At the LAK on r2SCAN geometries level, 4H-SiC:Be (P63mc, [Be] = 1.3×10²¹ cm⁻³, 2.78% of C sites) (periodic array of neutral dopants, site beside 4 Si (quasi-cubic), at the undoped r2SCAN lattice, site symmetry 3m, no spin-orbit coupling) (remark: not checked against measurements; another form is close in energy, and other methods may prefer it; the valence band edge is ill-defined) shows a calculated lowest minority-spin in-gap impurity band centre, E − E_VBM of 0.85 eV, a calculated minimum energy of the lowest spin-minority impurity band in the band gap, measured from the valence band maximum of 0.72 eV, a calculated top of the lowest impurity band in the minority-spin channel in the band gap, measured from the valence band maximum of 0.99 eV, an occupied fraction of the lowest minority-spin defect band inside the band gap of 95 %, a beryllium share of the lowest minority-spin impurity-derived band in the band gap of 28 % and a projection of the lowest minority-spin in-gap impurity band onto the atoms adjacent to Be of 30 %.